CCHCHC(C)CHC* dissociation into CCHCHCCHC* and C* on Ru(0001)
functional: r²SCAN+rVV10//rev-vdW-DF2
remark: not checked against measurements
ΔE of reaction with adsorbates at infinite separation: -0.28 eV

pristine Mo(110), reaction SiMe3Cl → SiC3H9* + Cl* (SiMe3Cl = chlorotrimethylsilane), A = 1.12 nm² per cell
functional: optB88-vdW//r²SCAN+rVV10
remark: not checked against measurements
energy of the adsorbed products relative to the separated reactants, with surface annealing: -2.25 eV